(110) surface of germanium with every outermost atom terminated by a single hydrogen atom, etch step (*Ge)(*GeH)GeF2 + H2O(g) → (*GeH)GeF2(OH) + *GeH (H2O breaking the Ge-Ge back bond; once the site has reacted with 1 HF), simulation cell of 1.36 nm²
functional: RPBE//r²SCAN+rVV10
remark: r2SCAN+rVV10 missed its lab check on barriers; a higher saddle may lie on the way; the saddle covers only part of the step
activation energy from the adsorbed state: 0.82 eV
saddle-point energy relative to the separated-reactant asymptote: 0.88 eV
Ea,rev: 1.09 eV
overall energy barrier (largest rise from any state to a later one): 0.88 eV

β-Si3N4(0001) with 6.0 Si-H and 6.0 NH per nm², etch step (*N)2(*NH)SiH + HF(g) + NH3(g) → (*N)2(*NH)SiF + H2(g) + NH3(g) (HF replacing H, with NH3 as the proton's relay), 1.50 nm² cell
functional: HSE06-D3(BJ)//r²SCAN+rVV10 with a CCSD(T) cluster correction
remark: r2SCAN+rVV10 missed its lab check on barriers; a higher saddle may lie on the way; the saddle covers only part of the step
activation energy from the adsorbed state: 1.59 eV
saddle-point energy relative to the separated-reactant asymptote: 0.61 eV
reverse activation energy relative to the adsorbed products: 2.49 eV

SiO2(101) surface in the α-cristobalite phase with a silanol number of 4.9 OH/nm² (single silanols), etch step (*NH)SiF(CH3)2 + HCl(g) → *NH2 + SiClF(CH3)2(g) (HCl breaking the last Si-N back bond), simulation cell of 1.63 nm²
functional: HSE06-D3(BJ)//r²SCAN+rVV10
remark: r2SCAN+rVV10 missed its lab check on barriers; a higher saddle may lie on the way; the saddle covers only a later part of the step
activation energy from the adsorbed state: 0.78 eV
saddle-point energy relative to the separated-reactant asymptote: 0.14 eV

(110) surface of silicon with every outermost atom terminated by a single hydrogen atom, etch step (*Si)(*SiH)Si(OH)2 + H2O(g) + H2O(g) → (*Si)Si(OH)3 + *SiH2 + H2O(g) (H2O breaking the Si-Si chain bond, with a second H2O as the proton's relay; once the site has reacted with 1 H2O), simulation cell of 1.25 nm²
functional: HSE06-D3(BJ)//r²SCAN+rVV10
remark: r2SCAN+rVV10 missed its lab check on barriers
activation energy from the adsorbed state: 1.96 eV
saddle-point energy relative to the separated-reactant asymptote: 1.00 eV
reverse activation energy relative to the adsorbed products: 1.35 eV

amorphous Al2O3 with 7.2 F per nm², ligand transfer F* + HI → I* + HF, which hands I to a top Al atom (originally bonded to 2 O and 2 F), 1.11 nm² cell
functional: RPBE//r²SCAN+rVV10
remark: r2SCAN+rVV10 missed its lab check on barriers; a lower path may exist; one patch of a glass that a learned potential made; the barrier may be largely the molecule's release from another site; the surface is metastable, as it has a lower form
activation energy from the adsorbed state: 0.72 eV
saddle-point energy relative to the separated reactants: 0.57 eV
reverse activation energy from the adsorbed products: 0.17 eV
overall activation energy with desorption included, taken as the largest climb from any state to a later one: 0.72 eV

clean anatase-TiO2(101), reaction AlMe3 → AlMe2* + Me* (dissociative adsorption), in-plane supercell area of 1.16 nm²
functional: RPBE//r²SCAN+rVV10
remark: r2SCAN+rVV10 missed its lab check on barriers
activation energy from the adsorbed state: 0.41 eV
saddle-point energy relative to the reactant asymptote: 0.02 eV
Ea,rev: 0.40 eV

(100)-oriented Si0.5Ge0.5 with a 2×1 surface whose dimer atoms each carry one H, etch step (*Ge)(*Si)GeF2 + HF(g) → (*Si)GeF3 + *GeH (HF breaking the Ge-Ge back bond; once the site has reacted with 1 HF), Ge site (starting bonds F 1.75, F 1.77, Si 2.39, Ge 2.43 Å) whose 2.43 Å bond is broken, cell area 1.22 nm²
functional: RPBE//r²SCAN+rVV10
remark: r2SCAN+rVV10 missed its lab check on barriers; one random arrangement of the alloy
activation energy from the adsorbed state: 1.92 eV
saddle-point energy relative to the separated-reactant asymptote: 1.78 eV
Ea,rev: 1.38 eV